First-principles data

At the r²SCAN shifted to the HSE06 gap level, Na$_3$Mg$_2$TcO$_6$ (C2/m) shows a direct optical absorption coefficient α at λ = 589 nm of 30 per μm. According to r2SCAN meta-GGA, 193Ir Mössbauer spectroscopy of HfNiIrIn (F$\bar{4}$3m) has a nuclear quadrupole splitting of Ir of 0.13 mm/s, a main component V$_{zz}$ of the EFG tensor at Ir of 0.86 ×10²¹ V/m² and an iridium electric field gradient (EFG) asymmetry parameter of 0.00. According to r²SCAN with HSE06 band edges, an Ag-on-Mg antisite defect in AgMgAsO$_4$ (I$\bar{4}$) (chemical potentials set by the host's decomposition products) (remark: further charges may be stable) has a defect formation energy with E$_F$ halfway between the VBM and CBM of 0.66 eV. At the G₀W₀@r²SCAN, plus r²SCAN's shift by spin-orbit coupling level, Bi$_6$Cu$_3$S$_{10}$I (Pnma) (r2SCAN-optimized structure) shows a calculated E$_g$ of 1.0 eV. At the r2SCAN meta-GGA level, 193Ir Mössbauer spectroscopy of Mg$_4$IrAu$_3$ (P4/mmm) shows a nuclear quadrupole splitting of Ir of 1.40 mm/s, a main component V$_{zz}$ of the EFG tensor at Ir of 9.08 ×10²¹ V/m² and an iridium electric field gradient (EFG) asymmetry parameter of 0.00. According to r2SCAN meta-GGA, Ba4IrO6 (R-3c) has a main component V$_{zz}$ of the EFG tensor at Ir of -28.2 ×10²¹ V/m², an iridium electric field gradient (EFG) asymmetry parameter of 0.60, a modulus of the iridium nuclear quadrupole coupling e²Qq/h of 556 MHz and a highest zero-field quadrupole resonance frequency of the Ir nuclei of 294 MHz. At the r²SCAN with spin–orbit coupling level, AgAuAl$_2$O$_4$ (P$\bar{6}$m2) (remark: The undoped crystal's own electrons and holes change the coefficient by 10 μV/K or more up to 10¹⁸ per cm³ at 600 K and up to 10¹⁹ at 900 K, and the second set's often at heavier doping and lower temperature too. Those values hang on the gap, and on giving electrons and holes the same relaxation time. r2SCAN usually makes a gap too narrow. HSE06 gives these bands a gap of 1.36 eV) shows an intrinsic carrier concentration at 300 K of 1.8e+14 cm^-3. According to r2SCAN meta-GGA, 193Ir Mössbauer spectroscopy of Cr$_2$IrAl$_2$B$_2$ (Cmmm) has a nuclear quadrupole splitting of Ir of 0.30 mm/s, a main component V$_{zz}$ of the EFG tensor at Ir of 1.84 ×10²¹ V/m² and an iridium electric field gradient (EFG) asymmetry parameter of 0.67. At the G₀W₀@r²SCAN, plus r²SCAN's shift by spin-orbit coupling level, Ag$_7$AsS$_6$ (P2$_1$3) (r2SCAN-optimized structure) shows a calculated direct band gap of 1.63 eV. According to r2SCAN meta-GGA, Ba$_4$Nb$_3$O$_{10}$ (I4/mmm) has a wavelength of the reflectance dip of 570 nm and a reflectivity at the dip of 1 %. At the r2SCAN meta-GGA level, PdPt2Zn3 (P4/mmm) shows a main component V$_{zz}$ of the EFG tensor at Pt of 16.9 ×10²¹ V/m² and a platinum electric field gradient (EFG) asymmetry parameter of 0.00. According to r²SCAN+rVV10, RbNpH$_2$Cl$_8$ (P$\bar{1}$) has a net magnetization of 0.0 μB per atom.